First-principles data

According to DFT (r2SCAN), an O atom (bonded to 1 In and 2 Ga; 2.97 Å from the defect) at interstitial H (charge -1; as a hydroxyl; nearest metals Ga at 2.4 Å, Ga at 2.4 Å, Zn at 2.5 Å, In at 3.1 Å and In at 3.2 Å) in amorphous InGaZnO4 (cooled at 3 K/ps) (remark: such values missed their lab check; a learned potential made the glass; metals trap two of the electrons, and in HSE06 such forms are almost never as stable as charge +1; includes a lasting rearrangement of the glass) has a C_Q(¹⁷O) of 6.00 MHz and a quadrupolar asymmetry parameter ηQ of 0.32.